At the PBE level, wurtzite InN (space group P63mc) (remark: doubtful: it includes the strain energy of another functional's geometry) shows a ΔHf of 0.00 eV atom⁻¹. When it is measured, the formation enthalpy is -4.8 kcal/mol, or -0.104 eV/atom (298 K).